First-principles data

formula, symmetry, functional, result
hexagonal Hf4AlC2Se, P-6m2, r²SCAN, nearest neighbours (Hf–C) 2.27 Å; nearest neighbours (Hf–Se) 2.74 Å; nearest neighbours (Hf–Al) 3.01 Å
Nb6InSn, Amm2, r²SCAN, nearest neighbours (Nb–Nb) 2.80 Å; nearest neighbours (Nb–In) 2.86 Å; nearest neighbours (Nb–Sn) 2.87 Å
CaMnO2, R-3m, r2SCAN+U, nearest neighbours (Mn–O) 2.27 Å; nearest neighbours (Ca–O) 2.35 Å
trigonal La3Rh2, P-3m1, r²SCAN, nearest neighbours (La–Rh) 2.80 Å
monoclinic HgMn5Cl12, C2/m, r2SCAN+U+rVV10, nearest neighbours (Mn–Cl) 2.54 Å; nearest neighbours (Hg–Cl) 2.67 Å
tetragonal NbFeAl2, P4/mmm, r²SCAN, nearest neighbours (Fe–Al) 2.46 Å; nearest neighbours (Nb–Al) 2.89 Å
orthorhombic Ca2IrSi3, Fmmm, r²SCAN, nearest neighbours (Ir–Si) 2.30 Å; nearest neighbours (Ca–Si) 3.15 Å
tetragonal Ca2Rh4ZnSb3, P-4m2, r²SCAN, nearest neighbours (Rh–Sb) 2.54 Å; nearest neighbours (Rh–Zn) 2.57 Å; nearest neighbours (Ca–Rh) 3.29 Å
monoclinic NaTl(SeO4)2, C2/m, r²SCAN, nearest neighbours (Se–O) 1.60 Å; nearest neighbours (Tl–O) 2.22 Å; nearest neighbours (Na–O) 2.32 Å
trigonal AgMgF6, P-31c, r²SCAN, nearest neighbours (Ag–F) 1.98 Å; nearest neighbours (Mg–F) 2.00 Å
Cm2AsS, R-3m, r²SCAN, nearest neighbours (Cm–S) 2.89 Å; nearest neighbours (Cm–As) 2.91 Å
tetragonal Pt2TiGa, I4/mmm, r²SCAN, nearest neighbours (Pt–Ga) 2.75 Å; nearest neighbours (Pt–Ti) 2.75 Å